| compound | space group | system | method | defect formation energy [eV] |
|---|---|---|---|---|
| TaNi4Cu | No. 216 | Va_Cu^{×} center, pure-element reservoirs, 24-atom supercell | PET-MAD-S 1.6 (machine-learned potential) | 1.88 |